Within PBEsol ΔSCF on r2SCAN+rVV10 geometries, an O atom (bonded to C and Si, and to Hf of the surface) of intact adsorbed Si(OEt)4 on clean m-HfO2(001) (coverage 0.95 per nm²) (remark: its lab check passed, but had no case like this; the surface is metastable, as it has a lower form; partly dissociated, with a bond stretched by over 18%; at best metastable, as a reacted form is lower) is found to have an O 1s binding energy (referenced to the vacuum level of the adsorbate-free surface, calibrated to one measured line) of 538.05 eV and an O 1s CLS relative to the substrate component of 1.87 eV.